DFT results

When one impact of a neutral 5 eV F atom on bare Si(100)-p(2×2) surface with asymmetric dimers (incident along the normal, on a line that passes 1.79 Å from Si at the top and 0.84 Å from Si 1.4 Å below the top, slab at 0 K, at the moment of the greatest force on the projectile) is calculated with r²SCAN molecular dynamics (remark: the total energy wasn't well conserved; one trajectory, not a mean), the instantaneous projectile kinetic energy is 5.50 eV.
When adsorbed atomic O on the (111) surface of Cu in Fm-3m (unreconstructed, with the A step (close-packed, with a square microfacet), on the vicinal (557) surface with terraces 12.4 Å wide, one O per 7.6 Å of step, with O at the step, in an hcp hollow, bonded to 2 Cu of the step's edge and 1 Cu of the terrace) is calculated with r²SCAN+rVV10 on rescaled PBEsol geometries (remark: not checked against measurements), the E − E(most stable terrace site) is -0.21 eV.
We ran LC-ωPBE-D3(BJ)/SMD//B3LYP-D4 on F⁻-induced Sn–N scission under aqueous conditions in the Sn(OH)3-NHSn(OH)3 cluster model of an oxidized tin nitride surface (3 additional explicit H₂O, etchant at 1 mol L⁻¹, path starting with binding of the new group at the metal center) (remark: this method missed its lab check; includes the metal's uptake of water; the metal may hold too few waters; forms with a further bridge, which can be much lower, were left out) and found that its G(reactant complex) − G(separated reactants) at 25 °C is -78.9 kJ mol⁻¹, its free energy of the Sn–F bond-forming transition state TS1 relative to the isolated reactants at 25 °C is -56.8 kJ mol⁻¹, its ΔG(separated reactants → intermediate) at 25 °C, with the bond still intact and a new ligand other than water on the metal is -116.4 kJ mol⁻¹, its Gibbs free energy change ΔG on going from the separated reactants to the second TS (Sn–N scission) at 25 °C is -42.4 kJ mol⁻¹ and its Gibbs free energy of the product complex relative to the separated reactants at 25 °C is -110.5 kJ mol⁻¹.
We ran PBEsol ΔSCF on r²SCAN+rVV10 geometries on a surface Mo atom (bonded to O and 10 Mo, and to C of the adsorbate; 1.1 Å below the adsorbate-free surface's top heavy atom; one of 2 alike) beside reacted AlMe2Cl (split into CH3AlCl (on Mo and O) and CH3 (on Mo)) on p(2×1)-O/Mo(110) (0.5 ML, threefold hollow) (adsorbed at an areal density of 0.89/nm²) (remark: its lab check passed, but had no case like this; other products may be lower) and found that its Mo 3d5/2 core-level binding energy relative to E_F (calibrated against one experimental peak) is 227.96 eV and its ΔBE(Mo 3d5/2) vs. the substrate peak is 0.06 eV.